Formula	Space group	Case	Theory	Remark	Result
TlCsI4	P21/c	-	HSE	doubtful	calculated max. energy gap near EF 2.333 eV
TaMo10	C2/m	(100) surface, 16.8 Å film	r²SCAN	doubtful: the cell may not be fully relaxed	smallest interatomic separation 2.486 Å
SbSeCl	C2/m	freestanding sheet, 2L	HISS	-	electron affinity χ 4.72 eV
Tl2Se5	-	(010)-oriented slab, thickness of about 12 Å, with substitution of the outermost Se by Te	GGA-PBEsol	-	electron affinity χ 4.41 eV
TaNb8	I4/mmm	-	SevenNet-l3i5 (machine-learned potential)	-	second-order elastic constant C11 229.9 GPa; second-order elastic constant C12 153.3 GPa; second-order elastic constant C13 153.4 GPa; second-order elastic constant C33 228.3 GPa; second-order elastic constant C44 -1.43 GPa
ZnV4GeC2	P-6m2	N_{C}, 1-in-8 replacement	GGA-PBEsol	-	substitutional energy -1.35 eV
CuYSrSe3	P21/m	-	r²SCAN	-	ΔEf -1.80 eV per atom
Fe3Ru6Ti2HfC3	C2/m	-	PET-OMat-S (machine-learned potential)	-	bulk elastic modulus 242 GPa
WPt3	I4/mmm	-	SOGGA	-	volume 14.8 A^3/atom
IrMn3Hf4	Pmmm	-	SevenNet-0 (machine-learned potential)	-	bulk elastic modulus 173 GPa
Sc4Mg3Se8	C2/m	Sn_{Mg} (site 1 of 2), 1-in-6 replacement	HSE	-	density of states N(E) averaged over approximately EF ± 0.4 eV 0.256 states/eV per atom
SnZr8(110) surface	I4/mmm	d_slab = 6.8 Å	GGA-PBEsol	-	density of states N(E) averaged over approximately EF ± 0.2 eV 1.799 states/eV per atom
MnCrSe4	P2/m	freestanding sheet, layer number N = 1	rVV10	-	density of states N(E) averaged over approximately EF ± 0.2 eV 0.436 states/eV per atom; spin polarization P close to the Fermi level 76.56 %; largest atomic spin magnetic moment 2.975 μ_B
ZrMgLi2Se4	P2/m	-	MACE-MPA-0 (machine-learned potential)	-	volume 21.0 A^3/atom
Re2S3Se	P-1	freestanding sheet, layer number N = 1	LDA	doubtful: it includes the strain energy of another functional's geometry	ΔEf -0.62 eV per atom
A15 AlNb3	-	-	LDA	-	density of states N(E) averaged over approximately EF ± 0.4 eV 1.288 states/eV per atom
PbCoNb	F-43m	-	r²SCAN	-	bulk elastic modulus 157 GPa
ZnHg2Se3	P3m1	I_{Se} (next to 4 Hg), 1-in-12 replacement	WC	doubtful: it includes the strain energy of another functional's geometry	substitutional energy 0.30 eV
AlInAsSb(11-20) surface	P3m1	d_slab = 10.8 Å	LDA	-	electron affinity χ 4.19 eV
Ni12Gd2As7	P-6	Y_{Gd} (15-fold site), 1-in-4 replacement	GGA-PBEsol	-	unit-cell edge length a 9.240 Å; lattice parameter c 3.795 Å; doped-site bond distance d_avg, averaged over the 15 nearest neighbours 3.027 Å; change in cell volume per atom -0.109 %
Pd2Au5Ag	Pbam	Cd substituting for Ag, 1 in 4	r2SCAN-L	doubtful: it includes the strain energy of another functional's geometry	substitutional energy -0.71 eV
Pb3Sn2Se4Te	R3m	(11-20) surface, 6.5 Å film	GGA-PBEsol	-	surface formation energy 0.46 J/m^2
RbI3	Pnma	(010) surface, 13.1 Å film	GGA-PBEsol	-	surface formation energy 0.07 J/m^2
AgBS2	C2/c	(001) surface, 4.6 Å film	BEEF-vdW	-	calculated Eg^dir 2.441 eV
Mo2VC2	R-3m	-	GGA-PBEsol	-	ΔEf -0.30 eV per atom
delafossite InAgO2	R-3m	Cd_{In}, 1-in-7 replacement	DSH	doubtful	total spin moment per cell 0.499 μ_B; largest atomic spin magnetic moment 0.054 μ_B
Ga2IrO6(010) surface	Pnnm	d_slab = 10.3 Å	r2SCAN+D3(BJ)	-	surface formation energy 1.52 J/m^2
CuNi2Co	I4/mmm	-	PBEsol+SOC	-	net spin moment 0.69 μ_B/atom
PtAg5	P-62m	(10-10) surface, 8.5 Å film	GGA-PBEsol	-	work function Φ 4.35 eV
Co3Ni2Ag	P-6m2	(11-20) surface, 5.1 Å film	GGA-PBEsol	-	surface formation energy 2.20 J/m^2
Hf3S5Te	P3m1	Sb_{Te}, 1-in-4 replacement	HSE06+D3(BJ)	-	substitutional energy 1.39 eV
AuRuNb	Cmcm	-	GGA-PBEsol	-	volume 16.0 A^3/atom